orthorhombic TiMnZnGa (Pmmm) | r2SCAN | compression modulus: 104 GPa
cubic Ni7Cu (Fm-3m) | r2SCAN | width of the hyperbolic energy window: 0.00 eV | chroma C*: 1 | CIE L*: 85 | a* value: 1 | b*: -1 | minimum plasma frequency over polarization directions: 6.71 eV
triclinic Ca2La2MgTi3O12 (P1) | HSE06 | clamped-ion dielectric permittivity ε(∞): 4.62 | lowest Γ-point optical vibrational wavenumber: 82 cm-1 | highest zone-centre vibrational frequency including the LO shift: 793 cm-1
rhombohedral Ti3N2 (R-3c) | isotropic Eliashberg theory in r2SCAN | superconducting transition temperature from isotropic Eliashberg theory: 0.3 K